At the PBEsol (partly with r²SCAN force constants) + T-matrix and Boltzmann transport level, the nitrogen interstitial in corundum (aluminum oxide) (charge state +3, free-carrier scattering neglected, defect concentration 1 × 10²⁰ cm⁻³, directionally averaged) (remark: the same calculation in r2SCAN missed its lab check on dopants that give free carriers; the defect's scattering is probably a little low) shows a lattice thermal conductivity κL at 300 K with the defect modeled as a massless force-constant perturbation of 26.7 W m⁻¹ K⁻¹. According to r²SCAN + T-matrix and Boltzmann transport, a bismuth substitutional on arsenic in zinc blende indium(III) arsenide (F-43m) (neutral charge state) (remark: this method missed its lab check; the host's gap nearly or wholly closes in this functional) has a lattice thermal conductivity at 300 K for a defect concentration of 1 × 10¹⁷ cm⁻³ of 24.1 W m⁻¹ K⁻¹, a lattice thermal conductivity (LTC) with 1 × 10^18 defects/cm^3 at T = 300 K of 23.5 W m⁻¹ K⁻¹, a phonon contribution to the thermal conductivity at 300 K with 1 × 10¹⁹ defects per cm³ of 20.4 W m⁻¹ K⁻¹, a phonon thermal conductivity at 300 K and a defect density of 1 × 10²⁰ cm⁻³ of 13.4 W m⁻¹ K⁻¹ and a κ_lat(300 K) at a defect concentration of 1×10²¹ cm⁻³ of 6.58 W m⁻¹ K⁻¹. At the r²SCAN + T-matrix and Boltzmann transport level, an iron substitutional in diamond (carbon) (charge state +1, 1 unpaired electron, free-carrier scattering neglected, defect concentration 1 × 10²⁰ cm⁻³) (remark: this method missed its lab check on dopants that give free carriers; leaves out scattering by the defect's spin or reorientation) shows a lattice thermal conductivity κL at 300 K in the mass-only approximation for defect scattering of 674 W m⁻¹ K⁻¹ and a LTC at 300 K with the defect modelled solely by changes in interatomic force constants of 824 W m⁻¹ K⁻¹. According to HSE06 (partly with r²SCAN force constants) + T-matrix and Boltzmann transport, interstitial Ni in 4H-SiC (P63mc) (4H polytype, charge +1, 1 unpaired electron, no free-carrier scattering, 1e20 defects/cm³) (remark: the same calculation in r2SCAN missed its lab check on dopants that give free carriers; the defect's scattering is probably a little low; leaves out scattering by the defect's spin or reorientation; rough, as its electronic state depends on the k-points) has a κ_lat perpendicular to c at 300 K of 179 W m⁻¹ K⁻¹ and a κL ∥ c at 300 K of 164 W m⁻¹ K⁻¹. According to HSE06 (partly with r²SCAN force constants) + T-matrix and Boltzmann transport, Ni on Al's site in wurtzite AlN (P63mc) (charge -1, 2 unpaired electrons, no free-carrier scattering, 1e20 defects/cm³, averaged over directions) (remark: the same calculation in r2SCAN missed its lab check on dopants that give free carriers; leaves out scattering by the defect's spin or reorientation; from a small supercell, whose images affect the defect strongly; the force constants are rough) has a lattice thermal conductivity κL at 300 K in the mass-only approximation for defect scattering of 218 W m⁻¹ K⁻¹. At the r²SCAN + T-matrix and Boltzmann transport level, a calcium substitutional on indium in rhombohedral indium gallium zinc oxide (R3m) (ordered model, q = -1, n_def = 1×10²⁰ cm⁻³, without phonon-carrier scattering) (remark: this method missed its lab check on dopants that give free carriers; the defect's scattering is probably a little low; the real, disordered material conducts heat much less well) shows a κL ∥ c at 300 K of 16.4 W m⁻¹ K⁻¹. At the HSE06 (partly with r²SCAN force constants) + T-matrix and Boltzmann transport level, a manganese substitutional in diamond cubic silicon (charge state +1, 2 unpaired electrons, free-carrier scattering neglected) (remark: the same calculation in r2SCAN missed its lab check on dopants that give free carriers; leaves out scattering by the defect's spin or reorientation; rough, as it's largely extrapolated to long waves; from a small supercell, whose images affect the defect strongly) shows a κ_lat(300 K) at a defect concentration of 1×10²¹ cm⁻³ of 28.0 W m⁻¹ K⁻¹. According to r²SCAN + T-matrix and Boltzmann transport, La on B's site in BN (F-43m) (charge +2, no free-carrier scattering, 1e20 defects/cm³) (remark: this method missed its lab check on dopants that give free carriers; the defect's scattering is probably a little low) has a LTC at 300 K with the defect modelled solely by changes in interatomic force constants of 374 W m⁻¹ K⁻¹.